According to DFT-r2SCAN, Al incorporated on the Ge sublattice (AlGe) (site 5 of 7) in ordered Si<sub>0.125</sub>Ge<sub>0.875</sub> (space group P3m1, #156) (on 1 of 28 sublattice sites) (remark: doubtful: it includes the strain energy of another functional's geometry) has a substitution energy E<sub>sub</sub> of 0.25 eV.
According to MACE-MPA-0 (machine-learned potential), Pt incorporated on the Co sublattice (PtCo) in SrCo<sub>2</sub>As<sub>2</sub> (space group I4/mmm, #139) (on 1 of 10 sublattice sites) has a substitution energy E<sub>sub</sub> of -0.05 eV.
At the DFT-PBEsol level, O incorporated on the N sublattice (ON) in Ta<sub>6</sub>CN<sub>2</sub> (space group P-31m, #162) (on 1 of 6 sublattice sites) (remark: doubtful: it includes the strain energy of another functional's geometry) shows a substitution energy E<sub>sub</sub> of -0.07 eV.
At the optB88-vdW level, Sb incorporated on the Zr sublattice (SbZr) in WZrSeTe<sub>3</sub> (space group P3m1, #156) (on 1 of 4 sublattice sites) (remark: doubtful: it includes the strain energy of another functional's geometry) shows a substitution energy E<sub>sub</sub> of 3.57 eV.
According to DFT-PBE, Li incorporated on the Ga sublattice (LiGa) in ordered Ga<sub>0.4</sub>Al<sub>0.6</sub> (space group C2/m, #12) (on 1 of 16 sublattice sites) has a substitution energy E<sub>sub</sub> of -0.58 eV.
According to DFT (LDA), Al incorporated on the Sn sublattice (AlSn) in ordered Sn<sub>0.125</sub>Si<sub>0.375</sub>Ge<sub>0.5</sub> (space group Amm2, #38) (-2% (001) epitaxial strain, dopant fraction 1/4) has a substitution energy E<sub>sub</sub> of 0.05 eV.
According to MS2, Te incorporated on the As sublattice (TeAs) in SrAg<sub>4</sub>AsSb (space group R3m, #160) (on 1 of 4 sublattice sites) (remark: doubtful: it includes the strain energy of another functional's geometry) has a substitution energy E<sub>sub</sub> of -0.09 eV.
At the PW91 level, Zn incorporated on the Ga sublattice (ZnGa) in CuGaSe<sub>2</sub> (space group P-4m2, #115) (on 1 of 8 sublattice sites) (remark: doubtful: it includes the strain energy of another functional's geometry) shows a substitution energy E<sub>sub</sub> of 0.01 eV.
According to DFT-PBEsol, Sc substituting for Zr in Ba2ZrTaO6 (space group Fm-3m) (1 in 4) has a substitution energy E<sub>sub</sub> of -0.96 eV.
At the DFT-r2SCAN level, Se incorporated on the P sublattice (SeP) in ThCr2Si2-type BaZn<sub>2</sub>P<sub>2</sub> (on 1 of 10 sublattice sites) shows a substitution energy E<sub>sub</sub> of -0.29 eV.
According to PET-OMat-S (machine-learned potential), C incorporated on the Ge sublattice (CGe) (next to 1 Ge and 3 Si) in ordered Si<sub>0.5</sub>Ge<sub>0.5</sub> (space group P2/m, #10) (on 1 of 12 sublattice sites) has a substitution energy E<sub>sub</sub> of 1.80 eV.
At the DFT-PBE level, Sb incorporated on the Si sublattice (SbSi) (site 2 of 3) in ordered PtGe<sub>0.25</sub>Si<sub>0.75</sub> (space group Pm, #6) (on 1 of 12 sublattice sites) (remark: doubtful: it includes the strain energy of another functional's geometry) shows a substitution energy E<sub>sub</sub> of 1.42 eV.
According to PET-MAD-S 1.6 (machine-learned potential), In incorporated on the Al sublattice (InAl) in wurtzite AlN (on 1 of 18 sublattice sites) has a substitution energy E<sub>sub</sub> of 3.56 eV.
At the DFT-PBEsol level, Cu incorporated on the Pb sublattice (CuPb) in BaPbTi<sub>2</sub>O<sub>6</sub> (space group I4mm, #107) (on 1 of 4 sublattice sites) shows a substitution energy E<sub>sub</sub> of 2.33 eV.
At the PBE+D3(BJ) level, Zr incorporated on the Sn sublattice (ZrSn) (site 2 of 2) in MoReSn<sub>2</sub>S<sub>8</sub> (space group Pmm2, #25) (on 1 of 4 sublattice sites) shows a substitution energy E<sub>sub</sub> of -4.03 eV.
At the PET-OMat-S (machine-learned potential) level, Nb incorporated on the Ta sublattice (NbTa) in TaWSe<sub>4</sub> (space group P-6m2, #187) (on 1 of 4 sublattice sites) (remark: doubtful: it includes the strain energy of another functional's geometry) shows a substitution energy E<sub>sub</sub> of -0.08 eV.
According to PET-OMat-S (machine-learned potential), Sc incorporated on the W sublattice (ScW) (site 2 of 2) in W<sub>3</sub>HfS<sub>8</sub> (space group P-6m2, #187) (on 1 of 9 sublattice sites) (remark: doubtful: it includes the strain energy of another functional's geometry) has a substitution energy E<sub>sub</sub> of -0.71 eV.
According to PET-OMat-S (machine-learned potential), Se substituting for Cl in CsCl (space group Pm-3m) (1 in 16) has a substitution energy E<sub>sub</sub> of 3.13 eV.
According to DFT-r2SCAN, Cu incorporated on the Mn sublattice (CuMn) in KMn<sub>2</sub>As<sub>2</sub> (space group I4/mmm, #139) (on 1 of 10 sublattice sites) (remark: doubtful: it includes the strain energy of another functional's geometry) has a substitution energy E<sub>sub</sub> of 0.72 eV.
At the PBE+D3(BJ) level, Bi incorporated on the Mo sublattice (BiMo) (site 1 of 3) in NbMo<sub>3</sub>S<sub>8</sub> (space group Pmm2, #25) (on 1 of 6 sublattice sites) shows a substitution energy E<sub>sub</sub> of 5.63 eV.
At the DFT-PBE level, Lu incorporated on the Y sublattice (LuY) in YAuGe (space group Cmc2<sub>1</sub>, #36) (on 1 of 8 sublattice sites) shows a substitution energy E<sub>sub</sub> of 0.32 eV.
According to PET-MAD-S 1.6 (machine-learned potential), Zn incorporated on the Ga sublattice (ZnGa) (site 5 of 6) in Ga<sub>3</sub>As<sub>2</sub>Bi (space group P1, #1) (on 1 of 12 sublattice sites) has a substitution energy E<sub>sub</sub> of 0.16 eV.
According to DFT-r2SCAN, Si incorporated on the Sb sublattice (SiSb) (next to 3 Al and 1 Ga) in Ga<sub>2</sub>AlAsSb<sub>2</sub> (space group P3m1, #156) (on 1 of 8 sublattice sites) (remark: doubtful: it includes the strain energy of another functional's geometry) has a substitution energy E<sub>sub</sub> of 1.00 eV.
According to PW91, Si incorporated on the P sublattice (SiP) in ZnGeP<sub>2</sub> (space group P-4m2, #115) (on 1 of 16 sublattice sites) (remark: doubtful: it includes the strain energy of another functional's geometry) has a substitution energy E<sub>sub</sub> of 1.25 eV.